First-principles data

Sc(0001) on top of LaOCl(001) (matlockite structure)
functional: r2SCAN+rVV10
spacing: 2.07 Å

junction between In0.4375Al0.4375Ga0.125As and AlxGa1−xAs (x = 0.1875), strained to GaAs (001)
functional: HSE06 + SOC
electron barrier from the first layer into the second: 0.0733 eV
hole barrier from the first layer into the second: 0.0133 eV
computed first layer's gap: 1.45 eV
computed second layer's gap: 1.53 eV